{"formula": "silyl-transfer reaction YCl₃ + Si₂Cl₆ → Y(SiCl₃)Cl₂ + SiCl₄ in the gas phase", "xc": "transition-state theory with Eckart tunneling on r²SCAN-D4//ωB97X-D3(BJ)", "remark": "not checked against measurements", "log10(k∞/cm³ molecule⁻¹ s⁻¹) at 100 °C": -24.4, "log10(k∞/cm³ molecule⁻¹ s⁻¹) at 200 °C": -22.5, "log10(k∞/cm³ molecule⁻¹ s⁻¹) at 300 °C": -21.2, "log10(k∞/cm³ molecule⁻¹ s⁻¹) at 400 °C": -20.3}
{"formula": "the gas-phase reaction MoH2Cp2 + Si(OCH3)(OSiH3)3 → MoH2(CH3O)Cp + Si(OSiH3)3(cyclo[CHCHCHCHCH])", "case": "second reactant: a molecular model of a methoxy group; surface modeled: silica", "xc": "transition-state theory with Eckart tunneling on ωB97M-V//ωB97X-D3(BJ)", "remark": "not checked against measurements", "log10(k∞/cm³ molecule⁻¹ s⁻¹) at 100 °C": -47.6, "log10(k∞/cm³ molecule⁻¹ s⁻¹) at 200 °C": -41.3, "log10(k∞/cm³ molecule⁻¹ s⁻¹) at 300 °C": -37.1, "log10(k∞/cm³ molecule⁻¹ s⁻¹) at 400 °C": -34.1}
{"formula": "gas-phase formation of PtF₅I and HF from PtF₆ and HI by protonolysis", "xc": "transition-state theory with Eckart tunneling on CCSD(T)//ωB97X-D3(BJ)", "remark": "the same calculation in ωB97M-V missed its lab check on rates; in ωB97M-V at 300 °C it's limited by collisions, so only an upper bound; one step's saddle wasn't found in DFT; overstated, as the saddle lies below the reactants; strong spin-orbit coupling is left out; its basis overbinds saddles with such heavy atoms, so the barrier is probably too low", "log10(k∞/cm³ molecule⁻¹ s⁻¹) at 100 °C": -9.6, "log10(k∞/cm³ molecule⁻¹ s⁻¹) at 200 °C": -9.6, "log10(k∞/cm³ molecule⁻¹ s⁻¹) at 300 °C": -9.5, "log10(k∞/cm³ molecule⁻¹ s⁻¹) at 400 °C": -9.5}
{"formula": "gas-phase protolysis Ru(CH2CHCH2)2(cod) + CH3OH → Ru(CH2CHCH2)(CH3O)(cod) + CH3CHCH2", "case": "cod: 1,5-cyclooctadiene", "xc": "transition-state theory with Eckart tunneling on ωB97M-V//ωB97X-D3(BJ)", "remark": "this method missed its lab check on rates", "log10(k∞/cm³ molecule⁻¹ s⁻¹) at 100 °C": -26.8, "log10(k∞/cm³ molecule⁻¹ s⁻¹) at 200 °C": -24.2, "log10(k∞/cm³ molecule⁻¹ s⁻¹) at 300 °C": -22.5, "log10(k∞/cm³ molecule⁻¹ s⁻¹) at 400 °C": -21.3}
{"formula": "gas-phase silylation Hf(N(CH3)2)3Cp + SiH4 → Hf(N(CH3)2)2(SiH3)Cp + HN(CH3)2", "xc": "transition-state theory with Eckart tunneling on PW6B95-D3(BJ)//ωB97X-D3(BJ)", "remark": "not checked against measurements", "log10(k∞/cm³ molecule⁻¹ s⁻¹) at 100 °C": -30.0, "log10(k∞/cm³ molecule⁻¹ s⁻¹) at 200 °C": -26.6, "log10(k∞/cm³ molecule⁻¹ s⁻¹) at 300 °C": -24.3, "log10(k∞/cm³ molecule⁻¹ s⁻¹) at 400 °C": -22.7}
{"formula": "the gas-phase protolysis MnCp2 + CH3C(O)OH → Mn(CH3C(O)O)Cp + CpH", "xc": "transition-state theory with Eckart tunneling on PBE0-D3(BJ)//ωB97X-D3(BJ)", "remark": "the same calculation in ωB97M-V missed its lab check on rates; a ground state's spin is unsure", "log10(k∞/cm³ molecule⁻¹ s⁻¹) at 100 °C": -12.5, "log10(k∞/cm³ molecule⁻¹ s⁻¹) at 200 °C": -12.9, "log10(k∞/cm³ molecule⁻¹ s⁻¹) at 300 °C": -13.2, "log10(k∞/cm³ molecule⁻¹ s⁻¹) at 400 °C": -13.3}
{"formula": "gas-phase formation of Ru(OOH)Cl₃ and HCl from RuCl₄ and H₂O₂ by protonolysis", "xc": "transition-state theory with Eckart tunneling on PBE0-D3(BJ)//ωB97X-D3(BJ)", "remark": "the same calculation in ωB97M-V missed its lab check on rates; a ground state's spin is unsure; spin-contaminated; part of the path wasn't followed, so the barrier may be higher", "log10(k∞/cm³ molecule⁻¹ s⁻¹) at 100 °C": -16.6, "log10(k∞/cm³ molecule⁻¹ s⁻¹) at 200 °C": -16.1, "log10(k∞/cm³ molecule⁻¹ s⁻¹) at 300 °C": -15.7, "log10(k∞/cm³ molecule⁻¹ s⁻¹) at 400 °C": -15.3}
{"formula": "the gas-phase reaction MoOF4 + SiCl(OSiH3)3 → Mo(OSi(OSiH3)3)ClF4", "case": "second reactant: a molecular model of a chloride; surface modeled: silica", "xc": "transition-state theory with Eckart tunneling on r²SCAN-D4//ωB97X-D3(BJ)", "remark": "not checked against measurements", "log10(k∞/cm³ molecule⁻¹ s⁻¹) at 100 °C": -30.7, "log10(k∞/cm³ molecule⁻¹ s⁻¹) at 200 °C": -27.6, "log10(k∞/cm³ molecule⁻¹ s⁻¹) at 300 °C": -25.5, "log10(k∞/cm³ molecule⁻¹ s⁻¹) at 400 °C": -24.1}
{"formula": "gas-phase reaction Mo((CH3)3CN)2(N(CH3)2)2 + SiH3OH → Mo((CH3)3CN)2(N(CH3)2)(OSiH3) + HN(CH3)2", "case": "second reactant: a molecular model of a lone silanol, in its smallest model; surface modeled: silica", "xc": "transition-state theory with Eckart tunneling on ωB97M-V//ωB97X-D3(BJ)", "remark": "not checked against measurements; overstated, as the saddle lies below the reactants", "log10(k∞/cm³ molecule⁻¹ s⁻¹) at 100 °C": -15.1, "log10(k∞/cm³ molecule⁻¹ s⁻¹) at 200 °C": -15.4, "log10(k∞/cm³ molecule⁻¹ s⁻¹) at 300 °C": -15.5, "log10(k∞/cm³ molecule⁻¹ s⁻¹) at 400 °C": -15.5}
{"formula": "vapor-phase protolysis MoO₂F₂ + CH₃CH(CH₃)OH -> MoO₂(CH₃CH(CH₃)O)F + HF", "xc": "transition-state theory with Eckart tunneling on ωB97M-V//ωB97X-D3(BJ)", "remark": "this method missed its lab check on rates", "log10(k∞/cm³ molecule⁻¹ s⁻¹) at 100 °C": -15.8, "log10(k∞/cm³ molecule⁻¹ s⁻¹) at 200 °C": -15.8, "log10(k∞/cm³ molecule⁻¹ s⁻¹) at 300 °C": -15.7, "log10(k∞/cm³ molecule⁻¹ s⁻¹) at 400 °C": -15.6}
{"formula": "gas-phase formation of SnBrCl₃ and HCl from SnCl₄ and HBr by protonolysis", "xc": "transition-state theory with Eckart tunneling on r²SCAN-D4//ωB97X-D3(BJ)", "remark": "the same calculation in ωB97M-V missed its lab check on rates", "log10(k∞/cm³ molecule⁻¹ s⁻¹) at 100 °C": -19.8, "log10(k∞/cm³ molecule⁻¹ s⁻¹) at 200 °C": -18.3, "log10(k∞/cm³ molecule⁻¹ s⁻¹) at 300 °C": -17.3, "log10(k∞/cm³ molecule⁻¹ s⁻¹) at 400 °C": -16.5}
{"formula": "metathesis reaction WO₂Cl₂ + GeH₄ → WH(O)₂Cl + GeH₃Cl in the gas phase", "xc": "transition-state theory with Eckart tunneling on ωB97M-V//ωB97X-D3(BJ)", "remark": "not checked against measurements", "log10(k∞/cm³ molecule⁻¹ s⁻¹) at 100 °C": -30.3, "log10(k∞/cm³ molecule⁻¹ s⁻¹) at 200 °C": -26.7, "log10(k∞/cm³ molecule⁻¹ s⁻¹) at 300 °C": -24.3, "log10(k∞/cm³ molecule⁻¹ s⁻¹) at 400 °C": -22.6}